* tungsten vanadium nitride (WVN) (space group C2/m): SevenNet-0 (machine-learned potential) lowest zone-center optical phonon frequency (negative if imaginary) 92.34 cm-1
* potassium gold oxide (KAuO) (space group I4/mmm): HSE lowest zone-center optical phonon frequency (negative if imaginary) 40.73 cm-1